DFT results

r²SCAN+rVV10 run on ordered PbSn0.5Ge0.5Te2 in R-3m finished: ρ_calc = 7.35 g cm⁻³, atomization energy per atom = 3.27 eV per atom
r2SCAN run on BiPb3ScTh3 in R3m finished: ρ_calc = 10.09 g cm⁻³, decomposition energy (negative if stable) = 54 meV atom⁻¹, atomization energy per atom = 4.61 eV per atom, Fermi-level density of states = 0.30 per eV per atom
r2SCAN run on Li2Fe3NiSi2 in P-4m2 finished: ρ_calc = 5.63 g cm⁻³, atomization energy per atom = 4.06 eV per atom
r²SCAN+D4 run on YHO in Pnma finished: ρ_calc = 4.73 g cm⁻³, decomposition energy (negative if stable) = -26 meV atom⁻¹
r²SCAN+rVV10 run on ordered ZnI1.5Cl0.5 in P2221 finished: ρ_calc = 4.46 g cm⁻³, atomization energy per atom = 2.35 eV per atom
r2SCAN run on Zr3GeO8 in I-42m finished: ρ_calc = 5.97 g cm⁻³, decomposition energy (negative if stable) = 2 meV atom⁻¹, atomization energy per atom = 6.91 eV per atom
PBEsol run on Ag2Pd in I4/mmm finished: ρ_calc = 11.25 g cm⁻³, Fermi-level density of states = 0.37 per eV per atom
r2SCAN run on Al5Ga4Rb3 in I-4m2 finished: ρ_calc = 3.55 g cm⁻³, atomization energy per atom = 2.72 eV per atom
optB86b-vdW run on AuCl in I41/amd finished: ρ_calc = 7.78 g cm⁻³, decomposition energy (negative if stable) = 16 meV atom⁻¹; vs experiment: density 7.6 g/cm³
r2SCAN run on Ru2Mo2LaSi2 in Cmmm finished: ρ_calc = 8.03 g cm⁻³, Fermi-level density of states = 0.837 per eV per atom
PBE run on CuBiBaS3 in P4/nmm finished: ρ_calc = 5.73 g cm⁻³, decomposition energy (negative if stable) = 50 meV atom⁻¹, atomization energy per atom = 3.74 eV per atom, Fermi-level density of states = 0.16 per eV per atom
r2SCAN run on PtSrLi in Pnma finished: ρ_calc = 7.12 g cm⁻³, decomposition energy (negative if stable) = 18 meV atom⁻¹, atomization energy per atom = 3.66 eV per atom, Fermi-level density of states = 0.38 per eV per atom
r2SCAN run on Sn4Hg6Na3F23 in Cm finished: ρ_calc = 5.56 g cm⁻³, decomposition energy (negative if stable) = 39 meV atom⁻¹, atomization energy per atom = 3.41 eV per atom
r2SCAN run on NiSrAsH2 in P-6m2 finished: ρ_calc = 5.39 g cm⁻³, decomposition energy (negative if stable) = 22 meV atom⁻¹, atomization energy per atom = 3.38 eV per atom, Fermi-level density of states = 0.29 per eV per atom
r²SCAN+rVV10 run on RhCoLi2O4 in R-3m, no spin finished: ρ_calc = 5.76 g cm⁻³, atomization energy per atom = 4.76 eV per atom
r2SCAN run on Li2HgO2 in I4/mmm finished: ρ_calc = 7.07 g cm⁻³, atomization energy per atom = 3.21 eV per atom
r2SCAN run on YCoNiP2 in I-4m2 finished: ρ_calc = 6.43 g cm⁻³, decomposition energy (negative if stable) = 27 meV atom⁻¹, atomization energy per atom = 5.09 eV per atom, Fermi-level density of states = 0.36 per eV per atom
r2SCAN run on AcHO in R-3m finished: ρ_calc = 7.62 g cm⁻³, decomposition energy (negative if stable) = -62 meV atom⁻¹, atomization energy per atom = 5.26 eV per atom
r²SCAN+rVV10 run on PdLaH4 in P-6 finished: ρ_calc = 5.74 g cm⁻³, decomposition energy (negative if stable) = 184 meV atom⁻¹, atomization energy per atom = 3.40 eV per atom, Fermi-level density of states = 0.07 per eV per atom
PBE run on Lu2BN in Cmcm finished: ρ_calc = 10.80 g cm⁻³, decomposition energy (negative if stable) = 90 meV atom⁻¹, atomization energy per atom = 6.01 eV per atom, Fermi-level density of states = 0.33 per eV per atom
HSE06 run on MgCu4S3 in P-43m finished: ρ_calc = 4.95 g cm⁻³, decomposition energy (negative if stable) = 381 meV atom⁻¹
r2SCAN run on SnCuMg in P42/mmc finished: ρ_calc = 5.77 g cm⁻³, atomization energy per atom = 3.01 eV per atom, Fermi-level density of states = 0.299 per eV per atom
r2SCAN run on DyCsSiS4 in P212121 finished: ρ_calc = 3.95 g cm⁻³, decomposition energy (negative if stable) = -43 meV atom⁻¹; vs experiment: DyCsSiS4 (orthorhombic): density 4.012 g/cm³ (X-ray density)
r²SCAN+rVV10 run on AlBaSiF in P3m1 finished: ρ_calc = 3.92 g cm⁻³, atomization energy per atom = 4.63 eV per atom
r²SCAN+rVV10 run on RbTaWO6 in Imma finished: ρ_calc = 6.58 g cm⁻³, decomposition energy (negative if stable) = 9 meV atom⁻¹, atomization energy per atom = 6.57 eV per atom
r2SCAN run on inverse Heusler RhFe2Ge finished: ρ_calc = 9.39 g cm⁻³, decomposition energy (negative if stable) = 63 meV atom⁻¹, atomization energy per atom = 4.88 eV per atom, Fermi-level density of states = 0.56 per eV per atom
PBEsol run on Sn9Cu8NiMg9 in P31m finished: ρ_calc = 5.91 g cm⁻³, Fermi-level density of states = 0.36 per eV per atom
r²SCAN+rVV10 run on TlCsI2 in P4/mmm finished: ρ_calc = 5.90 g cm⁻³, decomposition energy (negative if stable) = 20 meV atom⁻¹, atomization energy per atom = 2.73 eV per atom
r²SCAN+rVV10 run on TeO2 in P-421m finished: ρ_calc = 5.23 g cm⁻³, decomposition energy (negative if stable) = 27 meV atom⁻¹, atomization energy per atom = 3.83 eV per atom; vs experiment: TeO2 (P41212): cohesive energy 3.57 eV per atom (heats of formation); TeO2 (paratellurite, P41212): density 6 g/cm³ (293 K)
r²SCAN+rVV10 run on Tl2Se3 in C2/c finished: ρ_calc = 7.78 g cm⁻³, decomposition energy (negative if stable) = 36 meV atom⁻¹, atomization energy per atom = 2.82 eV per atom
r2SCAN run on RbTe in Pbam finished: ρ_calc = 4.39 g cm⁻³, decomposition energy (negative if stable) = -17 meV atom⁻¹, atomization energy per atom = 2.53 eV per atom
r2SCAN run on InPdMg in F-43m finished: ρ_calc = 6.45 g cm⁻³, decomposition energy (negative if stable) = 52 meV atom⁻¹, atomization energy per atom = 3.23 eV per atom, Fermi-level density of states = 0.44 per eV per atom